DFT (PBEsol) run on hexagonal ZrIrAl [P-62m] finished: density ρ = 10.09 g/cm3, mean nearest-neighbour distance = 2.649 Å, a-axis length = 7.087 Å, lattice parameter c = 3.524 Å, mean distance d_avg of the 15 nearest atoms from the Zr site = 3.116 Å
DFT (PBEsol) run on orthorhombic SrAg2AlSe4 [I222] finished: density ρ = 5.632 g/cm3, mean nearest-neighbour distance = 2.540 Å, a-axis length = 6.976 Å, b-axis lattice constant = 7.028 Å, lattice parameter c = 7.774 Å, mean distance d_avg of the 8 nearest atoms from the Sr site = 3.243 Å
r2SCAN+D3(BJ) run on monoclinic V2Se5 [P21/m] finished: density ρ = 5.134 g/cm3, mean nearest-neighbour distance = 2.368 Å, a-axis length = 7.741 Å, b-axis lattice constant = 4.855 Å, lattice parameter c = 8.572 Å, conventional-cell β = 94.16 deg
DFT (PBEsol) run on orthorhombic Hg2SnSiAs4 [Ama2] finished: density ρ = 6.646 g/cm3, mean nearest-neighbour distance = 2.489 Å, a-axis length = 8.502 Å, b-axis lattice constant = 8.436 Å, lattice parameter c = 11.81 Å